r2SCAN+rVV10 run on hexagonal AlNbTi (P6₃/mmc, #194) finished: calculated bandgap = 0.00 eV
SevenNet-0 (machine-learned potential) run on rutile-type iridium dioxide, Pd substitutional on Ir, substituted fraction x = 1/8 finished: ΔE_sub = 0.96 eV
MS-PBEl run on Y3Ag3Si2Ge (P-62m), (10-10) surface, 18.1 Å film finished: DOS within ~0.2 eV of E_F = 0.230 states/eV per atom
rVV10 run on VPO5 (P4/nmm), sheet, 1 layer finished: E_vac − E_VBM = 7.80 eV
HSE06@PBE run on orthorhombic Al₅As₄P (Imm2, #44) finished: calculated bandgap = 2.07 eV
r2SCAN+SOC run on monoclinic AlN₄NbW₂ (Pm, #6), neutral N vacancy (site 1 of 4), 32-site supercell, all Δμ = 0 relative to the elemental phases finished: defect formation enthalpy ΔH_f = 2.10 eV
r2SCAN meta-GGA run on trigonal C₃Nb₂Ta₃Ti (P3m1, #156), neutral Ta vacancy (site 1 of 3), 36 atoms per supercell finished: mean outward NN displacement Δr around the defect = 0.074 Å, largest host-atom relaxation distance = 0.093 Å
HISS run on tetragonal CrKLiO₄ (I-4, #82), Mo substitutional on Cr, substituted fraction x = 1/4 finished: calculated maximum gap around the Fermi energy = 5.497 eV, calculated gap between the highest occupied and lowest unoccupied levels = 5.497 eV